Simulation summary

TaC (Fm-3m, No. 225), vacancy-mediated migration of cobalt, substituting for Ta, as a complex with a vacant Ta site by optB86b-vdW on r2SCAN geometries (remark: not checked against measurements) => vacancy–solute binding energy, positive for attraction -0.03 eV
TiN (Fm-3m, No. 225), vacancy-mediated migration of lithium, substituting for Ti, as a complex with a vacant Ti site by r²SCAN (remark: not checked against measurements) => vacancy–solute binding energy, positive for attraction -0.06 eV
TaTiN2 (I41/amd, No. 141), vacancy-mediated migration of ruthenium, ordered alloy, substitutional on the N site, paired with a N vacancy by r²SCAN (remark: not checked against measurements) => vacancy–solute binding energy, positive for attraction 0.58 eV
NbC (Fm-3m, No. 225), vacancy-mediated migration of molybdenum, substituting for Nb, as a complex with a vacant Nb site by PBEsol on r2SCAN geometries (remark: not checked against measurements; the ideal crystal is unstable in this method) => vacancy–solute binding energy, positive for attraction 0.12 eV
Ti2N (P42/mnm, No. 136), vacancy-mediated migration of tin, substituting for Ti, as a complex with a vacant Ti site by optB86b-vdW on r2SCAN geometries (remark: not checked against measurements; the host rearranges differently round the pair and the lone vacancy) => vacancy–solute binding energy, positive for attraction 1.70 eV
AlTi2N (P63/mmc, No. 194), vacancy-mediated migration of copper, substituting for Al, as a complex with a vacant Al site by PBEsol on r2SCAN geometries (remark: not checked against measurements) => vacancy–solute binding energy, positive for attraction -0.07 eV
WC (P-6m2, No. 187), vacancy-mediated migration of cobalt, substituting for C, as a complex with a vacant C site by PBEsol on r2SCAN geometries (remark: not checked against measurements) => vacancy–solute binding energy, positive for attraction 0.93 eV
HfC (Fm-3m, No. 225), vacancy-mediated migration of copper, substituting for Hf, as a complex with a vacant Hf site by optB86b-vdW on r2SCAN geometries (remark: not checked against measurements) => vacancy–solute binding energy, positive for attraction 2.90 eV
TiSi2 (Fddd, No. 70), vacancy-mediated migration of cobalt, substituting for Ti, as a complex with a vacant Ti site, axes ordered a < b < c by optB86b-vdW on r2SCAN geometries (remark: not checked against measurements; a structure wasn't relaxed in its final electronic state) => vacancy–solute binding energy, positive for attraction 0.43 eV
ZrN (Fm-3m, No. 225), vacancy-mediated migration of nickel, substituting for Zr, as a complex with a vacant Zr site by r²SCAN (remark: not checked against measurements) => vacancy–solute binding energy, positive for attraction 0.01 eV
W2C (P-31m, No. 162), vacancy-mediated migration of ruthenium, substituting for W, as a complex with a vacant W site by RPBE on r2SCAN geometries (remark: not checked against measurements) => vacancy–solute binding energy, positive for attraction 0.37 eV
Ta2N (P-31m, No. 162), vacancy-mediated migration of ruthenium, substituting for Ta, as a complex with a vacant Ta site by r²SCAN (remark: not checked against measurements) => vacancy–solute binding energy, positive for attraction 0.61 eV
MoC (P-6m2, No. 187), vacancy-mediated migration of ruthenium, substituting for C, as a complex with a vacant C site by optB86b-vdW on r2SCAN geometries (remark: not checked against measurements; may not be converged with the cell's size; the host rearranges differently round the pair and the lone vacancy) => vacancy–solute binding energy, positive for attraction 1.40 eV
NiAl (Pm-3m), Au migration by the vacancy mechanism, on Al's site, paired with a vacancy of Al by RPBE on r2SCAN geometries (remark: not checked against measurements) => vacancy–solute binding energy, positive for attraction 0.32 eV
Al3Ti (I4/mmm, No. 139), vacancy-mediated migration of tantalum, substituting for Al, as a complex with a vacant Al site by r²SCAN (remark: not checked against measurements; a lower, disordered structure isn't counted; the host rearranges differently round the pair and the lone vacancy) => vacancy–solute binding energy, positive for attraction 0.36 eV
AlTiN2 (I41/amd, No. 141), vacancy-mediated migration of copper, ordered alloy, substitutional on the N site, paired with a N vacancy by RPBE on r2SCAN geometries (remark: not checked against measurements) => vacancy–solute binding energy, positive for attraction 0.82 eV
V2N (P-31m), Al migration by the vacancy mechanism, on V's site, paired with a vacancy of V by PBEsol on r2SCAN geometries (remark: not checked against measurements) => vacancy–solute binding energy, positive for attraction 0.14 eV
ZrC (Fm-3m), Cu migration by the vacancy mechanism, on C's site, paired with a vacancy of C by r²SCAN (remark: not checked against measurements) => vacancy–solute binding energy, positive for attraction 0.12 eV
WSi2 (I4/mmm, No. 139), vacancy-mediated migration of silver, substituting for Si, as a complex with a vacant Si site by PBEsol on r2SCAN geometries (remark: not checked against measurements; may not be converged with the cell's size) => vacancy–solute binding energy, positive for attraction -0.27 eV
Ti5Si3 (P63/mcm, No. 193), vacancy-mediated migration of cobalt, substituting for Ti, as a complex with a vacant Ti site by optB86b-vdW on r2SCAN geometries (remark: not checked against measurements) => vacancy–solute binding energy, positive for attraction 0.06 eV
AlRu (Pm-3m, No. 221), vacancy-mediated migration of magnesium, substituting for Ru, as a complex with a vacant Ru site by RPBE on r2SCAN geometries (remark: not checked against measurements) => vacancy–solute binding energy, positive for attraction 0.21 eV
Al2Cu (I4/mcm, No. 140), vacancy-mediated migration of chromium, substituting for Al, as a complex with a vacant Al site by RPBE on r2SCAN geometries (remark: not checked against measurements) => vacancy–solute binding energy, positive for attraction 0.42 eV
ScAl3 (Pm-3m, No. 221), vacancy-mediated migration of molybdenum, substituting for Al, as a complex with a vacant Al site by RPBE on r2SCAN geometries (remark: not checked against measurements) => vacancy–solute binding energy, positive for attraction 0.11 eV
Ta2C (P-3m1, No. 164), vacancy-mediated migration of cobalt, substituting for Ta, as a complex with a vacant Ta site by RPBE on r2SCAN geometries (remark: not checked against measurements) => vacancy–solute binding energy, positive for attraction 0.74 eV